Computed values

With HSE06, we obtain for interstitial C near the interface of SiO2 on the polar faces of 4H-SiC (model 3) (1.5 Å into the 4H-SiC from interface 1, the Si face, (0001), of 4H-SiC against SiO2, bonded to 2 C + 1 Si at charge +2, bonded to 1 C + 3 Si at charge -2, Fermi level at the VBM of 4H-SiC, against graphite) (remark: one site in one model; not checked against measurements) an E_form(q = +2) of 3.01 eV and an E_form(q = 0) of 4.60 eV.
Calculations on an O atom (neighbours Zn at 1.93 Å (which has 4 O), Zn at 1.96 Å (4 O), In at 2.03 Å (5 O); 3.91 Å from the defect) at an O vacancy holding one H (charge +1; as H on metal; the missing O was bonded to 1 In and 2 Zn; nearest metals Zn at 1.9 Å, Zn at 1.9 Å, In at 2.8 Å, Ga at 3.2 Å and Ga at 3.4 Å) in amorphous In-Ga-Zn oxide (In:Ga:Zn = 1:1:2) with r2SCAN (remark: such values missed their lab check; a learned potential made the glass) yield a ¹⁷O quadrupole coupling constant (C_Q) of 4.81 MHz and an asymmetry parameter η of the electric field gradient tensor of 0.58.
Calculations on substitutional point defect Hf_N in an unsupported h-BN monolayer with HSE06 yield a favoured charge state q for E_F in the middle of the gap of 0.00 e, a stable charge state, max. of 1 e and a stable charge state, min. of -1 e.
With optB86b-vdW on r2SCAN geometries, we obtain for Sc impurity in tungsten disilicide (WSi2) (space group I4/mmm) (Δμ_i ≤ 0 and vacancy E_f ≥ 0 as the only bounds on the rich limits, no limits from other compounds) (remark: the same calculation in r2SCAN missed its lab check; may not be converged with the cell's size; this route is in doubt) an activation energy for W-vacancy-mediated diffusion at equilibrium under W-rich conditions, referenced to the most stable site of 9.31 eV and a Si-rich equilibrium activation enthalpy of diffusion via V_W, with its most stable site as the zero of energy of 8.31 eV.
With HSE06 ΔSCF on r2SCAN+rVV10 geometries, we obtain for an F atom (bonded to Mo, and to Hf of the surface) of intact adsorbed MoF6 on HfO2(-111) (monoclinic, fluorinated, F coverage 18.3 nm⁻²) (surface coverage 0.76 nm⁻²) (remark: its lab check passed, but had no case like this; the surface is metastable, as it has a lower form; a bond of the surface opens) a F 1s BE (vs. E_vac of the adsorbate-free surface, one-point calibration to experiment) of 693.24 eV.
Calculations on a pair made of carbon on the nitrogen site and magnesium on the aluminum site in aluminum nitride (AlN) (ground-state configuration in each charge state) with r2SCAN (remark: the pair may not be bound; not checked against measurements) yield a P_min (q = -2, E_F at VBM), lowest principal value of the elastic dipole tensor P_ij (P > 0 for expansion) of -4.3 eV, an intermediate principal value of the elastic dipole tensor (positive = expansive) for charge state -2, Fermi level at the VBM of 22.4 eV and a largest principal value of the elastic dipole tensor in charge state -2 with the Fermi level at the VBM (positive for lattice expansion) of 22.4 eV.
With r2SCAN on HSE06 geometries, we obtain for rhenium on the silicon site in beta-silicon nitride (charge +2, spin 1/2, about Cs symmetry, nucleus: Si with 4 N at 1.70 to 1.78 Å, 3.03 Å from the atom with the most spin, mean of 2 alike) (remark: the isotropic part lacks core polarization) an isotropic HFCC of ²⁹Si of -26.1 MHz and a ²⁹Si dipolar hyperfine coupling T (A∥ = a_iso + 2T) of -2.62 MHz.
Calculations on the surface step WF6* + Zn* → WF5* + ZnF* on the (110) face of tungsten with RPBE//rev-vdW-DF2 (remark: this method puts whole depositions too far uphill; an adsorbed state has a lower form, perhaps behind a barrier) yield a reaction energy with each species adsorbed separately of -1.29 eV.
Calculations on gaseous B(CO) (name: carbonylboron) with G0W0@ωB97X-D3(BJ)//ωB97X-D3(BJ) (remark: not checked against measurements) yield a binding energy of occupied level 1, counted from the highest, with levels of like energy grouped of 9.9 eV, a binding energy of occupied level 2, counted from the highest, with levels of like energy grouped of 12.4 eV, a binding energy of occupied level 3, counted from the highest, with levels of like energy grouped of 15.2 eV, a binding energy of occupied level 4, counted from the highest, with levels of like energy grouped of 16.4 eV, a binding energy of occupied level 5, counted from the highest, with levels of like energy grouped of 17.3 eV and a binding energy of occupied level 6, counted from the highest, with levels of like energy grouped of 18.1 eV.
With LAK on r2SCAN geometries, we obtain for a Zn atom (bonded to 4 O; 2.89 Å from the defect) at interstitial H (charge -1; as a hydroxyl; nearest metals Ga at 2.3 Å, Zn at 2.4 Å, Zn at 2.6 Å, Zn at 2.7 Å and Zn at 2.9 Å) in amorphous Ga-Zn oxide (Ga:Zn = 1:1) (remark: such values missed their lab check; a learned potential made the glass; metals trap two of the electrons) an electric quadrupole interaction constant C_Q(⁶⁷Zn) of 27.2 MHz.
With harmonic transition-state theory on rev-vdW-DF2, we obtain for breakdown of IrCl(CO)3* into IrCl(CO)2* and CO* on an Ir(111) surface carrying a preadsorbed Zn layer of 15.5 atoms per nm² (supercell area of 1.03 nm²) (remark: this method missed its lab check on clean surfaces' barriers; the barrier may be too high, as the path starts above the reactants' lowest state; the path may rise further; only an estimate, as no saddle converged; may be too fast, as any rise to the separated fragments isn't counted; further bonds break past the saddle) a log10 of the reactive sticking probability at 300 °C of -4.7.
With harmonic transition-state theory on rev-vdW-DF2, we obtain for the reaction SiH4* → SiH3* + H* on Si-terminated NbSi2(10-12) precovered with 3.9 N(CH3)2 per nm² (supercell area of 1.53 nm²) (remark: this method missed its lab check on clean surfaces' barriers; the layer rearranges into a higher form than its reference, and a lower one may exist; it may split as it lands) a log10 k_fwd (s⁻¹) at 200 °C of 13.0, a log10 k_fwd (s⁻¹) at 300 °C of 13.1 and a log10 k_fwd (s⁻¹) at 400 °C of 13.1.
With DD-PBE0 on HSE06 geometries, we obtain for a pair made of boron on the gallium site and manganese on the gallium site in gallium nitride (GaN) (charge 0, spin 2, about C1 symmetry, nucleus: Mn with 4 N at 1.98 to 2.00 Å, part of the defect and with the most spin) an integrated spin magnetization in the atom's Voronoi volume of 3.794 electrons.
Calculations on the band of the O-C stretch of CH bonded to two C and O (mixed with the C-C stretch of CH3 bonded to C; rock of CH3 bonded to C; one mode per cell) at the reacting site after the step AlMe2(OiPr) → AlMe(OiPr)* + Me* on bare Ru(0001) (1.0 nm² cell) with r2SCAN+rVV10 (remark: not checked against measurements; the product may have lower forms) yield an integrated IR absorption intensity per cell, polarised along the surface normal of 19 km/mol.
Calculations on an O atom (bonded to 2 In, 1 Ga and 1 Zn; 2.97 Å from the defect) at an O vacancy with one H 3.2 Å away (charge -1; as H on metal; the missing O was bonded to 2 In, 1 Ga and 1 Zn; the metals nearest to the vacant site are Ga at 1.5 Å, In at 1.9 Å, In at 2.1 Å, Ga at 3.7 Å and In at 3.8 Å) in amorphous indium gallium zinc oxide with an atomic ratio of In:Ga:Zn = 4:1:1 with HSE06 on r2SCAN geometries (remark: such values missed their lab check; a learned potential made the glass; it may ionize in a larger cell; metals trap two of the electrons, and in HSE06 such forms are almost never as stable as charge +1; includes a lasting rearrangement of the glass) yield a ¹⁷O quadrupole coupling constant (C_Q) of -2.57 MHz.
Calculations on Fe on Nb's site in NbB2 (space group P6/mmm) with r2SCAN yield a partial charge on iron from Bader analysis of 0.92 e, a Fe site moment, m(Fe) of 2.98 μB, a relaxation volume of -2.6 Å^3, a nearest Fe–B separation of 2.39 Å and a nearest Fe–Nb separation of 3.09 Å.
Calculations on an isolated slab with 6 metal-atom layers built from bulk P21/c HfO2 in the (001) orientation (2×1 cell, bare, 1 Nb on Hf sites and 1 N on O sites per 53 Å² cell, dopants in the second cation layer) with LDA on r2SCAN+rVV10 geometries (remark: the same calculation in r2SCAN+rVV10 missed its lab check) yield a Nb segregation energy relative to the central layer of the film, negative for favorable segregation of -0.077 eV per Nb.
Calculations on a struck S lattice atom in molybdenum disulphide (MoS2) (2H, 3-fold Mo-coordinated PKA, 150 atoms, T = 0 K, r2SCAN+rVV10 lattice constants, PKA direction [0.7 0.3 -1 0.48] at 31° to a bond, impact parameter 0.8 Å on the S atom 4.4 Å ahead, one run, E_PKA = 51.4 eV) with r2SCAN molecular dynamics yield a recoil atom kinetic energy after 442.21 fs of 0.05 eV, a recoil atom kinetic energy after 665.53 fs of 0.09 eV and a recoil atom kinetic energy after 992.02 fs of 0.04 eV.
Calculations on the sublimation In2(C7H16NO)2(tBu)4(s) → In2(C7H16NO)2(tBu)4(g) (C7H16NO has SMILES CC(C)(C)NCCC[O-]) (molecular crystal, space group C2/c, 4 formula units per primitive cell, hypothetical packing copied from the Ga analogue, an ordered model of a disordered crystal) with r2SCAN-D4//rev-vdW-DF2 (remark: the same calculation in rev-vdW-DF2 missed its lab check on differences between like compounds) yield an energy of sublimation in the static-lattice approximation of 149.7 kJ/mol, a ΔH_sub(298 K) estimated as ΔE_static − 2RT of 144.8 kJ/mol and a D4 vdW part of the vibrationless sublimation energy of 109.5 kJ/mol.
Calculations on the gas-phase reaction NbCl5(NCMe) → NbCl5 + MeCN (NCMe: acetonitrile) with ωB97M-V//PBE0-D3(BJ) (remark: not checked against measurements) yield a ΔG_rxn at 298 K and 1 bar of 27 kJ/mol, a ΔG_rxn at 500 K and 1 bar of -3 kJ/mol and a ΔG_rxn at 700 K and 1 bar of -33 kJ/mol.
Calculations on a pair made of hafnium on the germanium site and a germanium-site vacancy in rutile germania (most stable configuration on the diffusion path) with r2SCAN (remark: a rival form or path lies close; not checked against measurements) yield a P_min (q = -4, E_F at VBM), lowest principal value of the elastic dipole tensor P_ij (P > 0 for expansion) of 20.9 eV, an intermediate principal value of the elastic dipole tensor (positive = expansive) for charge state -4, Fermi level at the VBM of 31.8 eV and a largest principal value of the elastic dipole tensor in charge state -4 with the Fermi level at the VBM (positive for lattice expansion) of 35.2 eV.
Calculations on a Zn atom (neighbours O at 1.94, 1.95, 1.98 and 2.35 Å; nearest metal Ga at 2.87 Å; 1.92 Å from the defect) at an O vacancy with one H 3.1 Å away (charge 0; as H on metal; the missing O was bonded to 1 In, 1 Ga and 2 Zn; the metals nearest to the vacant site are Zn at 1.9 Å, In at 2.2 Å, In at 2.4 Å, Ga at 2.7 Å and Ga at 3.4 Å) in amorphous indium gallium zinc oxide with an atomic ratio of In:Ga:Zn = 4:2:3 with HSE06 on r2SCAN geometries (remark: a learned potential made the glass; it may ionize in a larger cell; this form is never the stable one in HSE06) yield a s contribution to the local spin moment in the PAW sphere of 0.018 electrons, a p spin population ρ_p inside the atom's PAW sphere of 0.014 electrons and an on-site d spin population (PAW sphere) of 0.005 electrons.
Calculations on polar orthorhombic (Pca21) Hf0.5Zr0.5O2 with Be on 3.12% of the cation sites and compensating vacancies on 1.56% of the O sites ((111) film with ε_xx = ε_yy = 0% in the film plane, one Zr16Hf15BeO63 SQS supercell, homogeneous reversal via space group Pbcm, O atoms traversing the cation planes) with PBEsol (remark: the same calculation in r2SCAN+rVV10 missed its lab check; real films switch at far lower fields) yield an E_c (intrinsic, max. path slope, forward) of 15.4 MV/cm and an intrinsic coercive field for backward switching, from the steepest slope of the energy path of 15.2 MV/cm.
Calculations on near-interface Ga vacancy in a pseudomorphic Al0.25Ga0.75N/GaN(0001) heterostructure (4.2 Å into the Al0.25Ga0.75N from interface 1, the Ga face, (0001), of GaN against Al0.25Ga0.75N) with TASK (remark: one site in one model; the defect moves or rebonds away from this site; the same calculation in HSE06 missed its lab check) yield a +3/0 trap level above the GaN valence band edge of 0.08 eV.